vanadium mononitride (space group I4₁md, no. 109) by HSE06 => calculated minimum direct band gap 0.616 eV